compound	method	remark	result
In adatom defect on a suspended 1T-PtSe2 monolayer	HSE06 hybrid DFT	such sites, shapes and spins missed their lab check	z(In) − z(outer atomic plane), charge state q = 0 2.24 Å; Bader net charge on indium in charge state 0 0.64 e; nearest-neighbour In–Se distance in charge state -1 2.90 Å; z(In) − z(outer atomic plane), charge state q = -1 2.20 Å; Bader net charge on indium in charge state -1 0.55 e
an adatom of In on free-standing monolayer 2H-MoS2	HSE06 hybrid DFT	such sites, shapes and spins missed their lab check	z(In) − z(outer atomic plane), charge state q = 0 2.26 Å; Bader net charge on indium in charge state 0 0.74 e
In adatom defect on a suspended 1T-SnS2 monolayer	HSE06 hybrid DFT	such sites, shapes and spins missed their lab check	z(In) − z(outer atomic plane), charge state q = +1 2.21 Å; Bader net charge on indium in charge state +1 0.78 e; total spin moment, charge state -1 0.0 Bohr magnetons; nearest-neighbour In–S distance in charge state -1 2.92 Å; z(In) − z(outer atomic plane), charge state q = -1 1.93 Å; Bader net charge on indium in charge state -1 0.69 e